the gas-phase reaction CuCl(NH3) → CuCl + NH3 | a collision-limit estimate on r²SCAN-D4//PBE0-D3(BJ) (remark: not checked against measurements) | maximum possible log10 k∞ at 200 °C, k∞ in s⁻¹: -3.9 | maximum possible log10 k∞ at 300 °C, k∞ in s⁻¹: -0.2 | maximum possible log10 k∞ at 400 °C, k∞ in s⁻¹: 2.3